First-principles data

Compound  Space group  Case  Method  Remark  Result
iridium (Ir)  Fm-3m  freestanding (100) thin film (t = 1.16 nm), slab of 6 atomic layers, ordered F adlayer (6.7 atoms/nm²) on the top surface, 300 K, transport along [001]  PBEsol + non-self-consistent spin-orbit coupling on rescaled r²SCAN geometries  not checked against measurements  width-normalised Sharvin conductance GSh/W 17.1 G₀/nm; ballistic conductance per unit area 1.15 ×10¹⁵ S/m²; ballistic conductance per unit area relative to bulk 0.591; σ/σ_bulk (same constant τ) 0.357; ballistic conductance relative to the clean film along the same crystal direction 0.755
molybdenum disilicide (MoSi2)  I4/mmm  freestanding (001) thin film (t = 1.17 nm), conduction along [010] at 300 K, slab of 9 atomic layers cleaved to leave Si 1.29 Å above the underlying Mo plane on each face, ordered array of 9.7 O adatoms per nm² on the upper face  PBEsol on rescaled r²SCAN geometries  not checked against measurements; partly reconstructed from the ideal cut  width-normalised Sharvin conductance GSh/W 3.80 G₀/nm; ballistic conductance per unit area 0.251 ×10¹⁵ S/m²; ballistic conductance per unit area relative to bulk 2.14; σ/σ_bulk (same constant τ) 1.51; ballistic conductance relative to the clean film along the same crystal direction 0.994
nickel monoaluminide (NiAl)  Pm-3m  freestanding (111) thin film (t = 0.74 nm), 9 atomic layers thick, Al-terminated top and bottom, top side covered with 7.1 ordered F adatoms per nm², current in the [10-1] direction at 300 K  r2SCAN meta-GGA  not checked against measurements  ballistic Landauer conductance per unit width at μ − EF = -0.2 eV 7.58 G₀/nm; ballistic Landauer conductance per unit width at μ − EF = -0.1 eV 8.08 G₀/nm; ballistic Landauer conductance per unit width at μ − EF = +0.1 eV 9.74 G₀/nm; ballistic Landauer conductance per unit width at μ − EF = +0.2 eV 10.2 G₀/nm
cobalt disilicide (CoSi2)  Fm-3m  freestanding (100) thin film (t = 1.24 nm), 9 atomic layers thick, Si-terminated top and bottom, top side covered with 7.1 ordered N adatoms per nm², current in the [011] direction at 300 K  r2SCAN meta-GGA  not checked against measurements  width-normalised Sharvin conductance GSh/W 8.88 G₀/nm; ballistic conductance per unit area 0.555 ×10¹⁵ S/m²; ballistic conductance per unit area relative to bulk 0.694; σ/σ_bulk (same constant τ) 0.613; ballistic conductance relative to the clean film along the same crystal direction 0.666